First-principles data

Mo1 S2 Ta1 Te2 [Pm], nanosheet, 1L by rVV10 → mean density of states in a window of roughly ±0.2 eV centred on E_F 0.731 states/eV per atom
AlB2 [P6/mmm], (11-20) surface, 4.5 Å film by r2SCAN → avg. NN distance r_NN 1.905 Å, film thickness t from the outermost nuclear positions 3.311 Å, smallest interatomic separation 1.650 Å
I5 In4 Tl1 [R3̄m], neutral iodine vacancy (VI) (site 3 of 3), 30-atom supercell, referenced to the pure elements by HSE06 (remark: doubtful: it includes the strain energy of another functional's geometry) → formation energy E_f 2.8 eV
Al3 Ga2 In1 S1 Se5 [Cm] by HSE06+D3(BJ) → calculated band-gap energy 1.9 eV
Au7CuIn2Sb2 [Fmmm], Zn substituting for Au (6-fold site), 1 in 14 by optPBE-vdW (remark: doubtful) → mean density of states in a window of roughly ±0.4 eV centred on E_F 0.442 states/eV per atom
Al4 Cu2 Fe1 [I4/mmm], silicon dopant on an aluminum site (SiAl), substituted fraction x = 1/20 by HSE06 → mean density of states in a window of roughly ±0.4 eV centred on E_F 0.326 states/eV per atom
Ge4 S3 Se5 Sn4 [Pm] by DD-RSH-CAM → calculated widest gap in the density of states around E_F 1.135 eV, calculated energy separation between the highest filled and lowest empty states 1.135 eV
Na2LiScCl6 [R3] by HSE06 → calculated widest gap in the density of states around E_F 5.640 eV, calculated energy separation between the highest filled and lowest empty states 5.640 eV